Calculations on TiO2 (anatase, 16 f.u.) with Be on 1 of the Ti sites and F on 2 of the O sites (space group P1, lowest-energy configuration sampled, fully relaxed at zero pressure, a ≤ b in the parent anatase frame, single domain, strain held fixed, 0 K) with GGA-PBEsol (remark: the same calculation in r2SCAN+rVV10 missed its lab check; the cell is polar, so this may be a frozen ferroelectric's response) yield a mean static permittivity of 46.8, a static permittivity along a of 53.6, a static permittivity along b of 60.8 and a static permittivity along c of 26.1.